* Ta3PtN (P2_1/m): DFT (r2SCAN) plasma frequency ω_p 3.45 eV, r.m.s. Fermi speed 3.52 ×10⁵ m/s, product of resistivity and mean free path 15.5 ×10⁻¹⁶ Ω m², smallest principal plasma frequency 2.41 eV, largest intraband plasma frequency 4.21 eV, ρλ product along the best axis 11.3 ×10⁻¹⁶ Ω m²